First-principles data

Formula, Space group, System, Functional, Remark, Binding energy of interstitial carbon to the vacancy excluding ZPE (positive for attraction) [eV], "Energy released when the vacancy captures an interstitial C atom (positive if exothermic, with r²SCAN zero-point correction) [eV]"
tetragonal tungsten disilicide, No. 139, "C bound to the Si vacancy, C adjacent to 1 Si and 4 W", PBEsol on rescaled r2SCAN geometries, not checked against measurements, 2.90, 2.96